{"formula": "amorphous mixed oxide of indium, gallium and zinc in the atomic proportions 1:3:6", "case": "Zn atom (bonded to 4 O at 1.89 to 2.07 Å), non-defective cell, melt-quench realization 2", "xc": "r²SCAN with semicore states", "remark": "such values missed their lab check; a learned potential made the glass", "quadrupole coupling C_Q of ⁶⁷Zn [MHz]": 25.6}
{"formula": "amorphous HfO₂ with 6.7 OH/nm²", "case": "reaction O-H* + AlMe2(OiPr) → O-AlMe(OiPr)* + CH4 (first ligand exchange), 1.19 nm² surface cell", "xc": "r²SCAN+rVV10", "remark": "one patch of a glass that a learned potential made", "zero-point correction to the activation barrier (from the adsorbed state) [eV]": -0.04, "zero-point correction to the transition-state energy (relative to the separated reactants) [eV]": 0.00, "zero-point correction to the adsorption energy before reaction [eV]": 0.04, "zero-point correction to the reaction energy (from the separated reactants to the separated products) [eV]": 0.05}
{"formula": "single N-for-O substitution in an amorphous oxide with cation composition In:Ga:Zn = 2:1:1", "case": "oxygen position formerly bound to four indium atoms at 2.10, 2.17, 2.19 and 2.38 Å, Fermi level at the bottom of the conduction band, relative to half a molecule each of N₂ and O₂", "xc": "DD-PBE0", "remark": "a learned potential made the glass; not checked against measurements, and a related check on crystals missed; one site in one model; includes a lasting rearrangement of the glass", "formation energy (charge +1) [eV]": 6.05}
{"formula": "rutile TiO₂ with 1 Ti replaced by Al and 1 O by F in a supercell of 8 formula units", "case": "most stable configuration found, (110)-oriented film, 0% in-plane biaxial strain, Cm symmetry, axes of the ideal rutile cell, a ≤ b", "xc": "PBEsol", "remark": "the same calculation in PBEsol on the r2SCAN+rVV10 structure missed its lab check", "optical permittivity along a": 6.25, "optical permittivity along b": 6.25, "optical permittivity along c": 7.35}
{"formula": "gas-phase ion-pair formation e⁻ + Si(SiMe3)Cl2 → SiCl2⁻ + SiMe3⁺ + e⁻", "xc": "PBE0-D3(BJ)//ωB97X-D3(BJ)", "remark": "not checked against measurements", "thermochemical threshold energy at 0 K [eV]": 6.88}
{"formula": "bare (111) face of copper", "case": "methoxo(methyl)bis(methylcyclopentadienyl)hafnium adsorbed on a full inhibitor layer of pyridine (bound by pyridine → C5H4N* + ½ H2; 4.7 per nm²), less one molecule per cell,, 1.48 nm² supercell", "xc": "transition-state theory on rev-vdW-DF2//r²SCAN+rVV10", "remark": "not checked against measurements; with estimated vibrations", "Arrhenius activation energy of molecular desorption (250 °C) [eV]": 0.72, "log10 of the rate constant of molecular desorption in s⁻¹ (150 °C)": 10.2, "log10 of the rate constant of molecular desorption in s⁻¹ (250 °C)": 11.9, "log10 of the rate constant of molecular desorption in s⁻¹ (350 °C)": 13.0}
{"formula": "wet-etch step in which aqueous OH⁻ breaks the W-O bond of the WO₃ cluster model WO₂(OH)-OWO₂OH", "case": "with 3 extra water molecules treated explicitly, 1 mol L⁻¹ etchant, via hydrolysis", "xc": "LC-ωPBE-D3(BJ)/SMD//B3LYP-D4", "remark": "this method missed its lab check; the change with temperature is unreliable; the metal has fewer neighbors than in many solids, so may react far more easily than its film; the metal may hold too few waters; ωB97M-V's barriers on metals are below measured ones; forms with a further bridge, which can be much lower, were left out", "log10 of the Eyring rate per bond in s⁻¹ (80 °C, 1 mol/L of etchant)": 5.8}
{"formula": "clean Ge(001)-2×1", "case": "reaction C (second layer) + Ge (top layer) → C (top layer) + Ge (second layer) (direct exchange between the top two layers; the two bonded atoms swap places directly, with no adatom or vacancy to help), 2.56 nm² cell", "xc": "rev-vdW-DF2//r²SCAN+rVV10", "remark": "not checked against measurements", "activation barrier [eV]": 1.77, "reverse barrier [eV]": 1.74}